Computed values

According to rev-vdW-DF2, SnSi3O6 (R3) (on the lattice of SnGe3O6) has a compression modulus of 28 GPa.
According to r²SCAN, Nb₂ZrTaW₄Si₄ (Amm2) has a compression modulus of 234 GPa.
At the r²SCAN+D3(BJ) level, IrSnTe₄ (P2/m) shows a compression modulus of 52 GPa.
According to r²SCAN, V4GaC2As (P-6m2) has a compression modulus of 197 GPa.
According to r²SCAN, ScIrAl (P-62m) has a compression modulus of 147 GPa.
At the PET-OMat-S (machine-learned potential) level, K3SeF (Pm-3m) shows a compression modulus of 22 GPa.
At the r²SCAN level, Ta2HfSiC4 (P3m1) shows a compression modulus of 192 GPa.
At the PET-OMat-S (machine-learned potential) level, In₆N₂P₃Sb (Pm) shows a compression modulus of 63 GPa.
At the PET-OMat-S (machine-learned potential) level, KNa₂P (Pmmn) shows a compression modulus of 16 GPa.
At the PBEsol level, ZrNb (Pmm2) (on the lattice of TaNb) shows a compression modulus of 177 GPa.
According to SevenNet-0 (machine-learned potential), CsNa₂Sb (R3m) has a compression modulus of 11 GPa.
According to SevenNet-l3i5+D3(BJ) (machine-learned potential), Ga3AlN3P (R3m) has a compression modulus of 136 GPa.
According to PET-MAD-S 1.6 (machine-learned potential), TaNbW2 (Fm-3m) has a compression modulus of 171 GPa.
At the PBEsol level, ZnHfO₃ (R-3) shows a compression modulus of 171 GPa.
At the HSE06 level, Ba₄Co (Pm-3m) shows a compression modulus of 13 GPa.
At the r²SCAN level, YTlSeTe (P-6m2) shows a compression modulus of 38 GPa.
At the EAM (force field) level, FeCoNi₂ (Pmm2) shows a compression modulus of 159 GPa.
According to PET-OMat-S (machine-learned potential), PdNi₃Sn₃ (Cm) has a compression modulus of 108 GPa.
At the MACE-MPA-0 (machine-learned potential) level, CuCr₅Se₈ (F-43m) shows a compression modulus of 68 GPa.
At the PET-OMAD-S+D3(BJ) (machine-learned potential) level, CdZn₃S₃Se (Cm) (at the lattice parameters of MgZn₃S₃Se) shows a compression modulus of 81 GPa.
At the r²SCAN level, Ni₄BGe (P4/mmm) shows a compression modulus of 197 GPa.
At the MACE-MPA-0 (machine-learned potential) level, PtTiGeSi (P4mm) shows a compression modulus of 131 GPa.
At the r²SCAN level, Mg₃Zn₂S₂Te₃ (Imm2) shows a compression modulus of 50 GPa.
At the PET-OMat-S (machine-learned potential) level, TiCr₆Ge₆ (P6/mmm) shows a compression modulus of 163 GPa.